Calculated properties

monolayer PtSSe on monolayer PtS₂, Se-Pt-S from the bottom, in AbC CbA stacking, sites lettered from the bottom, anions in capitals, strained to a common lattice by HSE06-D3(BJ) on r2SCAN+rVV10 geometries (remark: not checked against measurements) => electrostatic potential step (vacuum above minus below) -749.9 mV
Cl substituting for Cu at the Σ5 (310)[001] symmetric tilt grain boundary in fcc Cu, one Cl atom per 0.20 nm² of boundary, pulled along its normal at 0 K with the lateral lattice held, 40-site bicrystal 3.6 Å across at its narrowest with boundaries 12 Å apart by PBEsol (remark: not checked against measurements; the boundary with Cl rearranged before its highest stress) => change in the ideal tensile strength from the clean boundary's -37.6 %
hafnon (hafnium silicate), nearest-neighbor P_Si–Al_Si pair, charge +1, spin 1/2, about Cs symmetry, nucleus: Hf with 8 O at 2.10 to 2.33 Å, 2.33 Å from the atom with the most spin by HSE06 (remark: the isotropic part lacks core polarization) => isotropic ¹⁷⁷Hf hyperfine coupling a -10.8 MHz, axial ¹⁷⁷Hf hyperfine coupling b (A∥ = a + 2b) -0.53 MHz
orthorhombic antimony triselenide, Bi_Se, on the 4c site with 3 Sb neighbours at a mean 2.87 Å by DD-RSH-CAM => distance from the Bi atom to its nearest neighbour, Se (charge +1) 2.74 Å, displacement of the Bi atom from the lattice site (charge +1) 0.73 Å, distance from the Bi atom to its nearest neighbour, Sb (charge -1) 2.92 Å, displacement of the Bi atom from the lattice site (charge -1) 0.23 Å
zirconium in P6₃/mmc, Mn_Zr by PBEsol on r2SCAN geometries (remark: not checked against measurements) => solution energy (against bulk Mn) 0.83 eV
titanium carbide in Fm3̄m, vacancy-mediated Os diffusion, on Ti's site, paired with a vacancy of Ti by PBEsol on r2SCAN geometries (remark: the same calculation in r2SCAN missed its lab check; a lower path may be missing) => activation energy of diffusion at a fixed vacancy concentration 5.86 eV
Al(N(CH3)2)2(EtCp) adsorbed on Al-terminated Ni2Al3(10-11) by detailed balance with unit sticking on rev-vdW-DF2 (remark: this method missed its lab check on binding energies; an adsorbate's ring lies on the surface, and has nearly left its metal) => log10 of the desorption rate constant in s⁻¹ (200 °C) -13.9, log10 of the desorption rate constant in s⁻¹ (300 °C) -7.6, log10 of the desorption rate constant in s⁻¹ (400 °C) -3.2
theta-aluminum oxide, nearest-neighbor Mg_Al–F_O pair, charge -1, spin 1/2, on the O site with 3 Al at a mean 1.83 Å and the Al site with 6 O at a mean 1.93 Å, about C1 symmetry, nucleus: O with 3 Al at 1.77 to 1.80 Å, 1.77 Å from the atom with the most spin by HSE06 (remark: this charge is never the stable one) => principal ¹⁷O hyperfine value (smallest in size) -149 MHz, principal ¹⁷O hyperfine value (middle in size) -151 MHz, principal ¹⁷O hyperfine value (largest in size) -185 MHz, core-polarization part of the isotropic ¹⁷O hyperfine coupling 6.51 MHz
gaseous Ta(NtBu), name: (tert-butylimido)tantalum by G0W0@ωB97X-D3(BJ)//ωB97X-D3(BJ) (remark: not checked against measurements) => binding energy of occupied level 1 (counted from the highest, with levels of like energy grouped) 6.8 eV, binding energy of occupied level 2 (counted from the highest, with levels of like energy grouped) 6.9 eV, binding energy of occupied level 3 (counted from the highest, with levels of like energy grouped) 7.4 eV, binding energy of occupied level 4 (counted from the highest, with levels of like energy grouped) 9.6 eV, binding energy of occupied level 5 (counted from the highest, with levels of like energy grouped) 12.2 eV, binding energy of occupied level 6 (counted from the highest, with levels of like energy grouped) 12.5 eV
ordered In₀.₂₅Al₀.₇₅As in P4̄3m, Si_As, an ordered alloy by r2SCAN (remark: this charge state isn't settled) => distance from the Si atom to its nearest neighbour, Al (charge 0) 2.44 Å, displacement of the Si atom from the lattice site (charge 0) 0.06 Å
amorphous In-Ga-Zn oxide (In:Ga:Zn = 3:2:1), O atom (neighbours Ga at 1.90 Å (which has 3 O), Ga at 1.90 Å (4 O), In at 2.18 Å (5 O), In at 2.53 Å (6 O); 3.23 Å from the defect) at an O vacancy with one H 3.4 Å away (charge 0; as H on metal; the missing O was bonded to 1 Ga and 3 Zn; the metals nearest to the vacant site are Zn at 1.7 Å, Ga at 1.8 Å, Zn at 2.0 Å, In at 3.2 Å and Ga at 3.5 Å) by LAK on r2SCAN geometries (remark: not checked against measurements; a learned potential made the glass; this form is never the stable one in HSE06) => isotropic ¹⁷O hyperfine coupling -38.8 MHz, principal ¹⁷O hyperfine value (smallest in size) -26.6 MHz, principal ¹⁷O hyperfine value (middle in size) -26.8 MHz, principal ¹⁷O hyperfine value (largest in size) -63.0 MHz
4H-SiC/SiO₂ heterostructure formed on the polar faces, interstitial H (charge +1; 1.1 Å into the amorphous SiO2 from the interface at the Si face (0001) of 4H-SiC; nearest its centre are H at 0.0 Å, C at 1.1 Å and H at 1.8 Å) in a stack by PBEsol on HSE06 geometries (remark: atoms' shifts narrowly missed their lab check; one small model of the interface) => initial-state Si 2p binding-energy shift caused by the defect (one atom 3.5 Å from the defect's centre, the higher in value of 2 sorts there) 0.35 eV, initial-state Si 2p binding-energy shift caused by the defect (one atom 3.7 Å from the defect's centre) 0.26 eV
amorphous Si3N4 with 4.3 NH2 and 4.3 NH per nm², band of the symmetric Si-C stretch of CH3 bonded to Si (one mode per cell) at the reacting site after the step N-H* + SiMe3(NMe2) → N-SiMe3* + HNMe2, 1.2 nm² cell by r2SCAN+rVV10 (remark: one small patch, and a learned potential made the glass; the product may have lower forms; less sure, as it couples to atoms that were held) => share of the named motion in the band 67 %
the reaction cyclo[CHCHCHCHCHCHCHCH]* → cyclo[CCHCHCHCHCHCHCH]* + H* on Al/Cu-terminated η2-CuAl(001) (axes b < c < a) by rev-vdW-DF2 (remark: a much lower path may exist) => C-H distance in the transition state (breaking bond) 1.50 Å, magnitude of the transition state's imaginary frequency (rigid slab) 1114 cm-1, net Bader charge on the adsorbate in the transition state -1.76 e, zero-point correction to the forward barrier -0.23 eV
pristine Si(001)(2×1), band of the umbrella of CH3 bonded to Ge (one mode per cell) at the reacting site after the step GeH3CH3(g) → GeH2CH3* + H* (at the two atoms of one dimer (bare Si and bare Si)), 2.4 nm² cell by PBEsol (remark: not checked against measurements; the product may have lower forms) => infrared intensity (per cell, field normal to the surface) 0.0 km/mol
Al- and H-doped o-Hf₀.₅Zr₀.₅O₂ (Pca2₁), Al on 6.25% of cation sites and H on 3.12% of anion sites, stress-free, one quasi-random Hf15Zr15Al2O62H2 cell, uniform polarization reversal with oxygen crossing the cation planes, through Pbcm by HSE06 on r2SCAN+rVV10 geometries => theoretical band gap (at the transition state) 5.5 eV
amorphous ternary oxide containing indium and gallium in a mole ratio of 1 to 2, O atom (bonded to 2 In and 1 Ga; 3.27 Å from the defect) at an O vacancy (charge 0; the missing O was bonded to 1 In and 2 Ga; nearest metals Ga at 1.2 Å, In at 2.2 Å, Ga at 2.6 Å, Ga at 2.8 Å and Ga at 3.5 Å) by LAK on r2SCAN geometries (remark: such values missed their lab check; a learned potential made the glass; the sign means little, as η is near 1) => quadrupole coupling C_Q of ¹⁷O -3.90 MHz
Ge in place of one Ti atom 0.2 Å below the Si/Ti-terminated Ti5Si3(0001) surface by rev-vdW-DF2 (remark: this method missed its lab check on pure metals; a whole plane shifted sideways, so it may depend on the slab's size) => substitution energy (Ge taken from solid Ge, Ti returned to solid Ti) 0.20 eV, segregation energy (from the like site 5.1 Å deep, negative if this site is favored) -2.08 eV
reaction of aqueous OH⁻ with the SiF₃–AsH₂ cluster (As-doped Si model) breaking the Si–As bond, 3 further explicit waters, etchant at 1 mol/L, associative path by LC-ωPBE-D3(BJ)/SMD//B3LYP-D4 (remark: this method missed its lab check; the change with temperature is unreliable) => log10 of the Eyring rate per bond in s⁻¹ (80 °C, 1 mol/L of etchant) 4.8
amorphous multicomponent oxide with In, Ga and Zn cations in a mole ratio of 2:3:1, O atom (bonded to 1 In and 2 Ga; 3.34 Å from the defect) at an O vacancy holding one H (charge -1; as H on metal; the missing O was bonded to 2 In and 2 Ga; nearest metals In at 1.6 Å, In at 2.1 Å, Ga at 2.2 Å, Ga at 2.3 Å and Zn at 3.4 Å) by r2SCAN (remark: not checked against measurements; a learned potential made the glass; metals trap two of the electrons, and in HSE06 such forms are almost never as stable as charge +1; without the cell's charged background, about 0.2 eV higher per unit of positive charge; with the core hole its sign may differ) => initial-state O 1s binding-energy shift (relative to its element's mean in the defect-free film) -0.06 eV, initial-state O 1s binding-energy shift (relative to the same atom without the defect) 0.16 eV
diamond-cubic Ge in Fd-3m, Ru on Ge's site, at the measured lattice, charge -1, spin 1/2, about C3v symmetry, nucleus: Ge with 4 Ge at 2.44 to 2.45 Å, 8.08 Å from the atom with the most spin, mean of 3 alike by HSE06 (remark: sensitive to the k-mesh; the isotropic part lacks core polarization) => principal ⁷³Ge hyperfine value (smallest in size) -9.31 MHz, principal ⁷³Ge hyperfine value (middle in size) -9.58 MHz, principal ⁷³Ge hyperfine value (largest in size) -10.2 MHz
reaction Rh(C2H4)2(Cp)* → Rh(C2H4)(Cp)* + C2H4* on Rh(111) precovered with 5.1 O per nm², 1.57 nm² cell by harmonic transition-state theory on RPBE//rev-vdW-DF2 (remark: only an estimate, as no saddle converged; may be too fast, as any rise to the separated fragments isn't counted) => log10 of the forward rate constant in s⁻¹ (200 °C) -4.1, log10 of the forward rate constant in s⁻¹ (300 °C) -0.8, log10 of the forward rate constant in s⁻¹ (400 °C) 1.5
NiCl₂ + CH₃SH → Ni(CH₃S)Cl + HCl (gas-phase protonolysis) by collision-limit rate theory on ωB97M-V//ωB97X-D3(BJ) (remark: this method missed its lab check on rates; no saddle was found, and the real rate may be far lower) => log10 of an upper bound on the reaction probability per collision (100 °C, high-pressure limit) -4.7, log10 of an upper bound on the reaction probability per collision (200 °C, high-pressure limit) -3.7, log10 of an upper bound on the reaction probability per collision (300 °C, high-pressure limit) -3.0, log10 of an upper bound on the reaction probability per collision (400 °C, high-pressure limit) -2.5
bare β-Ga2O3(010), B atom (in BCl2; bonded to 2 Cl, and to 2 O of the surface) of reacted BCl3 (split into BCl2 (on Ga and O) and Cl (on Ga)), coverage 0.73 per nm² by r2SCAN ΔSCF on r2SCAN+rVV10 geometries (remark: its lab check passed, but had no case like this; the surface is metastable, as it has a lower form; other products may be lower) => core-level B 1s binding energy (from the vacuum level of the adsorbate-free surface, calibrated to one measured line) 199.32 eV
amorphous ternary oxide containing indium and gallium in a mole ratio of 1 to 1, O atom (bonded to 1 In and 2 Ga; 2.78 Å from the defect) at an O vacancy holding one H (charge +1; as H on metal; the missing O was bonded to 3 In and 1 Ga; nearest metals Ga at 1.9 Å, In at 2.3 Å, In at 2.6 Å, In at 2.7 Å and Ga at 3.6 Å) by LAK on r2SCAN geometries (remark: such values missed their lab check; a learned potential made the glass) => quadrupole coupling C_Q of ¹⁷O 5.87 MHz
amorphous multicomponent oxide with In, Ga and Zn cations in a mole ratio of 1:1:4, Zn atom (bonded to 4 O; 2.85 Å from the defect) at interstitial H (charge -1; as a hydroxyl; nearest metals Ga at 2.5 Å, Zn at 2.6 Å, Zn at 2.6 Å, Zn at 2.9 Å and Ga at 2.9 Å) by r2SCAN (remark: such values missed their lab check; a learned potential made the glass; it may ionize in a larger cell; metals trap two of the electrons, and in HSE06 such forms are almost never as stable as charge +1) => quadrupole coupling C_Q of ⁶⁷Zn -10.1 MHz, field-gradient asymmetry η 0.76
amorphous ternary oxide containing gallium and zinc in a mole ratio of 1 to 1, O atom (bonded to 1 Ga and 2 Zn; 3.09 Å from the defect) at interstitial H (charge -1; as H on metal; nearest metals Zn at 1.6 Å, Zn at 1.8 Å, Ga at 2.8 Å, Zn at 2.9 Å and Zn at 2.9 Å) by r2SCAN (remark: such values missed their lab check; a learned potential made the glass; usually not the lowest form at this charge) => quadrupole coupling C_Q of ¹⁷O 3.56 MHz, field-gradient asymmetry η 0.60
amorphous multicomponent oxide with In, Ga and Zn cations in a mole ratio of 1:2:1, 13 O atoms (those within 4 Å of the defect) at an O vacancy (charge 0; the missing O was bonded to 1 In and 2 Zn; nearest metals Zn at 1.6 Å, In at 1.6 Å, Zn at 1.9 Å, Ga at 3.4 Å and Ga at 3.6 Å) by r2SCAN (remark: not checked against measurements; a learned potential made the glass) => mean initial-state O 1s binding-energy shift (relative to the same atoms without the defect) -0.04 eV
wurtzite aluminum nitride, Os_Al, charge 0, spin 1/2, about Cs symmetry, nucleus: Os with 4 N at 2.00 to 2.14 Å, part of the defect and with the most spin by HSE06 (remark: transition-metal guests' couplings missed their lab check; the orbital term is left out, and may be large; the isotropic part lacks core polarization; in a test radical the isotropic part was over 25% off the all-electron value) => axial ¹⁸⁹Os hyperfine coupling b (A∥ = a + 2b) 82.7 MHz
O vacancy near the interface of Al₂O₃/SiO₂ on the Si(001) substrate, 0.9 Å into the amorphous SiO2 from interface 4, the lower (001) face of Si against SiO2, at a site bonded to 2 Si by HSE06 (remark: one site in one model) => net spin moment (charge state +2) 0.00 μB, shortest distance across the vacancy, Si-Si (charge state +2) 4.44 Å
α-quartz silica, nearest-neighbor Zr_Si–S_O pair, net spin 0 μB at charge +2 and 1 μB at charge +1, in a metastable form at charge +2 by HSE06 (remark: it has rearranged away from the named sites) => transition level above valence band (+2/+1) 0.95 eV, transition level below conduction band (+2/+1) 6.88 eV
reactant complex (RC) of the oxidative addition CoCl₂(g) + CH₃OH(g) → CoH(CH₃O)Cl₂(g), quartet by PW6B95-D3(BJ)//ωB97X-D3(BJ) (remark: not checked against measurements) => enthalpy at 298 K relative to the separated reactants -85.6 kJ/mol